compound	symmetry	case	method	remark	result
fivefold-coordinated site on GaF3(01-12)	-	ligand transfer F* + AlCl(CH3)2 → CH3* + AlFCl(CH3), which hands CH3 to a top Ga atom (originally bonded to 5 F), in-plane supercell area: 2.01 nm2	rev-vdW-DF2//r2SCAN+rVV10	r2SCAN+rVV10 missed its lab check on barriers	activation energy from the adsorbed state 0.47 eV; TS energy relative to separated reactants -1.54 eV; activation energy of the reverse reaction, measured from the adsorbed products 0.97 eV; effective activation energy E_a,eff (largest uphill climb from any state to a later one, desorption included) 1.95 eV
near-interfacial O_i defect in an a-HfO2/a-InGaZn4O7 stack	-	2.8 Å into the amorphous InGaZn4O7 from interface 1, bonded to 1 In + 1 O + 1 Zn at charge +1, bonded to 1 Ga + 3 Zn at charge -2	HISS	one site in one model; a metastable level in HSE06; the defect moves or rebonds away from this site; its depth differs with its charge; the same calculation in HSE06 missed its lab check	E_t − E_v (-1/-2), a-InGaZn4O7 2.29 eV
cubic NW	Pm-3m	Ni_N	PBEsol on r2SCAN geometries	not checked against measurements	heat of solution of nickel (references: bulk Ni, N2) 2.96 eV
reaction Ru(MeCp)* + O* → Ru(cyclo[C(CH2)CHCHCHCH])* + OH* on Ru(0001)	-	-	harmonic transition-state theory on optB88-vdW//rev-vdW-DF2	the same calculation in rev-vdW-DF2 missed its lab check on barriers; no saddle was found on the path	log10 k_fwd (s⁻¹ per site, unit coverages) at 200 °C -2.8; log10 k_fwd (s⁻¹ per site, unit coverages) at 300 °C 0.0; log10 k_fwd (s⁻¹ per site, unit coverages) at 400 °C 2.0; log10 of the reverse rate constant in s⁻¹ at 300 °C, per site at unit coverages 7.6
bare NiSi(010), in the setting Pnma, whose b is the shortest axis versus amorphous SiO2 with 4.1 OH per nm²	-	initial uptake of tricarbonyl(trimethylenemethane)ruthenium after the inhibitor aniline (100 Pa; a layer with a one-molecule gap in each cell wherever it stays), precursor pressure of 10 Pa	transition-state theory on optB88-vdW//r2SCAN+rVV10 (no better than guessing on published processes)	r2SCAN+rVV10 missed its lab check on sticking probabilities; first steps on ideal surfaces, not a film's selectivity; one patch of a glass that a learned potential made; the reference surface relaxed to a lower form; the slab has a lower form; this approach missed its lab check on selectivity; uptake on NiSi(010) is rough	orders of magnitude in uptake-rate ratio, NiSi(010) over SiO2, at 150 °C -1.5
[MoO2(O2)(OH)]⁻ = [MoO3(O2)]²⁻ + H⁺ (aqueous)	-	ligand, in any protonation state: peroxide	PBE0-D3(BJ)/SMD//B3LYP-D4 with no outer waters and a literature proton hydration energy	the same calculation in ωB97M-V/SMD missed its lab check; the method's mean absolute error on like measurements is 4.1 log units	acid ionization constant (pK_a) at 25 °C 13.2
La on Al's site in a stack of amorphous Al2O3 between TiN(001) electrodes with 5.2 more O per nm²	-	3.6 Å from the electrode's outer plane at interface 1, in the amorphous Al2O3, at a site bonded to 1 N + 5 O, 8.6×10¹³ per cm²	PBEsol	one site in one model; the defect moves or rebonds away from this site; includes a wider rearrangement of the stack; only its sign was checked against measurements	electron Schottky barrier shift (positive if the effective work function rises) -0.88 eV
hexagonal CSi	P63mc	4H polytype, pure shear stress on the (11-20) plane in the [0001] direction	r2SCAN	on a k-mesh that may miss the band edges	computed E_g at 17.5% strain in shear 1.24 eV; computed E_g at 21% strain in shear 0.90 eV; computed E_g at 24.5% strain in shear 0.59 eV; computed E_g at 28% strain in shear 0.29 eV; computed E_g at 31.5% strain in shear 0.02 eV
Cl-doped puckered GeS monolayer, Cl on the S sublattice, free-standing	-	-	rev-vdW-DF2	the same atoms are lower as another defect; a lower bound, as the guest's own compounds aren't counted; not checked against measurements	neutral defect formation energy (Ge-rich, Cl from Cl2 gas) 0.06 eV; neutral defect formation energy (S-rich, Cl from Cl2 gas) 0.53 eV
dissociative electron capture by ZnO to give Zn + O⁻ in the gas phase	-	-	r2SCAN-D4//ωB97X-D3(BJ)	not checked against measurements; the neutral has a lower form	thermodynamic threshold (T = 0 K) -0.03 eV
the reaction Rh(C2H4)(Cp)* → Rh(C2H4)* + (Cp)* on Rh(111)	-	-	optB88-vdW//rev-vdW-DF2	this method puts whole depositions too far uphill	reaction energy relative to isolated adsorbed species, without coadsorbate interactions -0.39 eV
amorphous In3GaZn2O8 capped with amorphous Al2O3	-	O atom (bonded to 3 Al at 1.74 to 1.91 Å; 2.8 Å from the defect's centre; 3.2 Å into the amorphous Al2O3 from the interface) at an O vacancy with added N (charge 0; spin moment 1 μB; 5.3 Å into the amorphous Al2O3 from the interface) in a stack	HSE06	one small model of the interface	oxygen partial atomic charge (IAO scheme, ground state) -0.90 e
the gas-phase dissociative ionization e⁻ + NbOCl2 → NbOCl + Cl⁺ + 2 e⁻	-	-	B2GP-PLYP-D3(BJ)//ωB97X-D3(BJ)	not checked against measurements	thermodynamic threshold (T = 0 K) 17.79 eV
the aqueous cleavage of the Si-Si bond of SiH(OSiH3)2-SiH3 (a cluster model of silicon's native oxide) by OH⁻	-	3 further explicit waters, etchant at 1 mol/L, associative path	r2SCAN-D4/SMD//B3LYP-D4	this method missed its lab check; rough, as its top isn't a saddle	effective activation Gibbs energy at 25 °C (maximum rise above the lowest preceding minimum, reactants included) 39.8 kJ/mol; decadic logarithm of the Eyring–Polanyi rate per bond in s⁻¹ at 25 °C with etchant at 1 mol dm⁻³ 5.8
ligand redistribution MoBr4(g) + AlH(CH3)2(g) → MoHBr3(g) + Al(CH3)2Br(g)	-	-	PW6B95-D3(BJ)//ωB97X-D3(BJ)	not checked against measurements	molar reaction enthalpy Δ_rH at T = 298 K -46.9 kJ/mol
reaction SiH2(OSiH3)(g) + e⁻ → SiH(OSiH3)⁺(g) + H⁻(g) + e⁻	-	-	r2SCAN-D4//ωB97X-D3(BJ)	not checked against measurements	thermodynamic threshold (T = 0 K) 10.14 eV
a-HfO2 with a surface OH coverage of 6.7 per nm²	-	reaction HCOOH → O2CH* + H* (by O-H scission), 1.19 nm² periodic slab model	optB88-vdW//r2SCAN+rVV10	r2SCAN+rVV10 missed its lab check on barriers; one patch of a glass that a learned potential made; the saddle may be that of another motion	activation barrier from the adsorbed state 0.38 eV; TS energy relative to separated reactants -0.79 eV
Al(CH3CH(CH2)CH3)3Cl adsorbed on Al-terminated θ-CuAl2(001)	-	-	RPBE//rev-vdW-DF2	the same calculation in rev-vdW-DF2 missed its lab check	ΔE_form (ref. Al(s), CH4(g), HCl(g), H2(g)) 8.45 eV
orthorhombic NbO3Sr	Pnma	crystal structure from r2SCAN, cell edges a, c, b in order of increasing length	PBEsol	-	v_F (Fermi-surface average) 6.61 ×10⁵ m/s
Ga-doped CaTiO3 perovskite with 1 Ga on Ti sites and 1 interstitial hydrogen per 8 f.u.	-	most favorable arrangement found, cell and ions relaxed, space group P1, pseudo-cubic axes with a ≤ b ≤ c, monodomain fixed-strain response at 0 K	r2SCAN+rVV10 with PBEsol's Born charges and ε∞	this method missed its lab check; the cell is polar, so this may be a frozen ferroelectric's response; r2SCAN+rVV10 overestimates undoped CaTiO3's permittivity	c-axis large-signal dielectric constant κ for a ±1 MV/cm field swing 151; field-induced polarization at 1 MV/cm along c (stiffer field polarity) 9.80 μC/cm2; W_st at 1 MV/cm (along c, stiffer sense) 4.01 J/cm³; P(1 MV/cm) − P(0) along c in the softer sense 16.80 μC/cm2; energy storage density at 1 MV/cm in the softer direction along the c axis 6.68 J/cm³
gas-phase dissociation MoCp(allyl) → Mo(allyl) + Cp	-	-	B2GP-PLYP-D3(BJ)//ωB97X-D3(BJ)	not checked against measurements; a ground state's spin is unsure	ΔE_diss(0 K) 4.39 eV
CN-covered Al-terminated Al3Ta(110)	-	periodic surface cell of 1.4 square nanometres	rev-vdW-DF2	the surface itself rearranges; lies above a mixture of thinner and denser layers in rev-vdW-DF2	work function for an areal density of 2.9 adsorbates per nm² 4.51 eV
B2 AlRu	-	Mn_Al	r2SCAN	not checked against measurements	elastic dipole P, with P_ij = P δ_ij (positive for expansion of the host) -0.3 eV
gas-phase dissociation SiF3(OiPr)⁺ → SiF3 + OiPr⁺ (rearranged)	-	-	ωB97M-V//ωB97X-D3(BJ)	not checked against measurements	dissociation energy at 0 K 0.66 eV